Simulation summary

P63/mmc BN(0001) on P-3m1 SnS2(0001)
functional: r²SCAN+rVV10 with HSE06 band edges
valence offset (film less substrate): 0.826 eV
conduction offset (film less substrate): 4.06 eV

Fd-3m YPt2(100) on I-42d MgSiAs2(101)
functional: r²SCAN+rVV10 with HSE06 band edges
remark: this method failed a lab check: a barrier's change between two metals on one substrate
electron barrier: 0.671 eV
hole barrier: 1.09 eV

interface of InAlAs (18.75% In) with Al<sub>0.6875</sub>Ga<sub>0.3125</sub>As<sub>0.4375</sub>P<sub>0.5625</sub>, pseudomorphic on AlAs<sub>0.625</sub>P<sub>0.375</sub>(001)
functional: HSE06+SOC
electron barrier from the first layer into the second: -0.0571 eV
hole barrier from the first layer into the second: 0.276 eV
calculated first layer's gap: 1.75 eV
calculated second layer's gap: 1.97 eV

P-3m1 Ge<sub>2</sub>Sb<sub>2</sub>Te<sub>5</sub>(0001) covered by Pmn2<sub>1</sub> Cu<sub>2</sub>CdGeS<sub>4</sub>(010)
functional: r²SCAN+rVV10
work of separation: 0.278 J/m²
shortest distance across: 3.48 Å
interface dipole: 0.0872 eV

Fm-3m Pt(111) on C2/m TaSb2(20-1)
functional: r²SCAN+rVV10
work of separation: 3.00 J/m²
shortest distance across: 2.53 Å
contact potential: 0.966 eV

C2/c LaNbO4(010) on C2/c PrNbO4(010)
functional: r²SCAN+rVV10 with HSE06 band edges
remark: 4f levels left out
valence offset (film less substrate): 0.0610 eV
conduction offset (film less substrate): 0.0837 eV

Fm-3m MgSe(100) on R-3m Ba2NF(10-14)
functional: r²SCAN+rVV10 with HSE06 band edges
valence offset (film less substrate): 0.134 eV
conduction offset (film less substrate): 0.832 eV

F-43m ZnS(100) covered by C2/m As<sub>2</sub>Te<sub>3</sub>(001)
functional: r²SCAN+rVV10
work of separation: 0.402 J/m²
shortest distance across: 2.64 Å
interface dipole: -0.708 eV

trigonal GaSiO<sub>3</sub> (P-31m)
functional: r2SCAN
formation energy: -2.46 eV per atom

Pmn21 Cu2CdSiS4(010) on P-3m1 Mg3Nb6O11(10-10)
functional: r²SCAN+rVV10 with HSE06 band edges
valence offset (film less substrate): -1.83 eV
conduction offset (film less substrate): -0.651 eV

P63/mmc Zr(0001) on Fm-3m Rh(111)
functional: r²SCAN+rVV10
work of separation: 5.71 J/m²
shortest distance across: 2.48 Å
contact potential: -0.928 eV

hexagonal Ta<sub>3</sub>AlC<sub>2</sub> (P6<sub>3</sub>/mmc)
functional: r2SCAN
calculated band gap: 0.00 eV

P2<sub>1</sub>/c Sr<sub>2</sub>B<sub>2</sub>O<sub>5</sub>(100) grown on Fd-3m Si(110), fit 2
functional: r²SCAN+rVV10 with HSE06 band edges
valence offset (film less substrate): -3.60 eV
conduction offset (film less substrate): 1.45 eV

Fm-3m SrO(100) covered by Fm-3m SrS(100)
functional: r²SCAN+rVV10
work of separation: 0.418 J/m²
shortest distance across: 2.55 Å
interface dipole: 0.261 eV

tetragonal GdCuAs<sub>2</sub>(1 0 1) surface (P4/nmm)
functional: r2SCAN
surface energy: 1.04 J/m²

P2<sub>1</sub>2<sub>1</sub>2<sub>1</sub> BeO<sub>2</sub>H<sub>2</sub>(001) grown on F-43m GaSb(110)
functional: r²SCAN+rVV10 with HSE06 band edges
valence offset (film less substrate): -5.31 eV
conduction offset (film less substrate): 1.68 eV

P4<sub>2</sub>/mnm RuO<sub>2</sub>(100) on F-43m ZnS(110)
functional: r²SCAN+rVV10 with HSE06 band edges
remark: this method failed a lab check: a barrier's change between two metals on one substrate
electron barrier: 2.22 eV
hole barrier: 1.19 eV

C2/c Cu<sub>6</sub>Sn<sub>5</sub>(100) on R-3m LaSb<sub>5</sub>O<sub>12</sub>(10-14)
functional: r²SCAN+rVV10 with HSE06 band edges
remark: this method failed a lab check: a barrier's change between two metals on one substrate
electron barrier: 1.31 eV
hole barrier: 3.40 eV

R-3m CuCrO<sub>2</sub>(1-102) grown on Pm-3m KZnF<sub>3</sub>(100)
functional: r²SCAN+rVV10 with HSE06 band edges
valence offset (film less substrate): 3.21 eV
conduction offset (film less substrate): 0.0895 eV

P4/nmm LaCuOSe(100) on P4/nmm SrHBr(001)
functional: r²SCAN+rVV10 with HSE06 band edges
valence offset (film less substrate): 2.40 eV
conduction offset (film less substrate): 0.247 eV

I4/mmm NbPd<sub>3</sub>(101) on P-3m1 CaMg<sub>2</sub>As<sub>2</sub>(0001)
functional: r²SCAN+rVV10 with HSE06 band edges
remark: this method failed a lab check: a barrier's change between two metals on one substrate
electron barrier: 0.662 eV
hole barrier: 1.18 eV

GaSb(100)/TaB<sub>2</sub> interface
functional: r²SCAN with HSE06 band edges
remark: this method failed a lab check: a barrier's change between two contacts on one III–V crystal; this method failed a lab check: a barrier's change between two nitrides or other such compounds on Si or Ge
electron barrier: 0.285 eV
hole barrier: 0.252 eV

Pn-3m SiC<sub>2</sub>N<sub>4</sub>(110) covered by I4/mmm BaO<sub>2</sub>(001)
functional: r²SCAN+rVV10
work of separation: 0.201 J/m²
shortest distance across: 2.83 Å
interface dipole: 0.125 eV

P2/c YTaO<sub>4</sub>(001) covered by P6<sub>2</sub>22 TaGe<sub>2</sub>(10-11)
functional: r²SCAN+rVV10
remark: this method failed a lab check: work of separation
work of separation: 1.26 J/m²

P4/mmm BaNb4O6(001) on P4/nmm LaOCl(001)
functional: r²SCAN+rVV10 with HSE06 band edges
remark: this method failed a lab check: a barrier's change between two metals on one substrate
electron barrier: 0.442 eV
hole barrier: 5.16 eV

Pm-3m Ca<sub>3</sub>SnO(100) covered by Im-3m Li(100), fit 2
functional: r²SCAN+rVV10
shortest distance across: 1.90 Å
interface dipole: 1.50 eV

Fm-3m NaBr(100) grown on P-43m Cu<sub>3</sub>TaTe<sub>4</sub>(100)
functional: r²SCAN+rVV10 with HSE06 band edges
valence offset (film less substrate): -2.43 eV
conduction offset (film less substrate): 1.27 eV

SrFI on MoSTe
functional: HSE06 with r²SCAN's spin-orbit shift
calculated lower sheet's gap: 1.49 eV
calculated upper sheet's gap: 5.42 eV

Fm-3m SrO(100) on 4H SiC(11-20)
functional: r²SCAN+rVV10 with HSE06 band edges
valence offset (film less substrate): -3.70 eV
conduction offset (film less substrate): -2.07 eV

P31c Si<sub>3</sub>N<sub>4</sub>(10-10) covered by F-43m GaN(110)
functional: r²SCAN+rVV10
work of separation: 2.77 J/m²
shortest distance across: 1.71 Å
interface dipole: 0.440 eV

hexagonal Nb<sub>3</sub>AlC<sub>2</sub> (P6<sub>3</sub>/mmc)
functional: r2SCAN
volume: 13.4 Å³ per atom

Fm-3m Pt(111) on P63/mmc GaS(0001)
functional: r²SCAN+rVV10
shortest distance across: 2.46 Å
interface dipole: 1.14 eV